DFT results

* O vacancy in a stack of amorphous HfO₂ sandwiched between TiN(001) electrodes, interface #1, 2.0 Å from the electrode's outermost atomic layer, first shell of 2 Hf and 1 Ti, 8.6×10¹³/cm²: DFT-PBEsol (remark: one site in one model; not checked against measurements) formation energy at the electrode's Fermi level (against O2 molecules) 5.64 eV, scavenging energy to move this site's O into the electrode (negative if favourable) (between the electrode's inner atoms) 7.19 eV, scavenging energy to move this site's O into the electrode (negative if favourable) (in a vacancy of N that the electrode already has) 1.32 eV, energy to move this site's O to the nearer interface (negative if favourable) 1.88 eV